Calculations on the reaction Ta(NMe2)5 → Ta(NMe2)4* + NMe2* (Ta(NMe2)5 = pentakis(dimethylamido)tantalum) on bare Cu(111) (0.88 nm² cell) with r2SCAN+rVV10 (remark: crowded by its periodic images) yield a q_B(reacting Cu, TS) from Bader charge analysis of 0.08 e, a q_B(reacting Ta, TS) from Bader charge analysis of 2.44 e and a q_B(reacting N, TS) from Bader charge analysis of -1.14 e.